First-principles data

With r2SCAN+rVV10, we obtain for a bilayer of WSiGeN4 (N-Ge-N-W-N-Si-N from the bottom) on MoSi2N4 midway between AbBcBbA BcCaCcB and AbBcBbA CaAbAaC stacking (stacking listed bottom to top, anions in uppercase, layers strained to a common in-plane lattice constant) (remark: not checked against measurements) a ΔE relative to AbBcBbA BcCaCcB stacking of 15.83 meV per unit cell, a vdW gap d_vdW (atomic plane to atomic plane) of 3.015 Å and a potential step (top vacuum minus bottom vacuum) of 563.1 mV.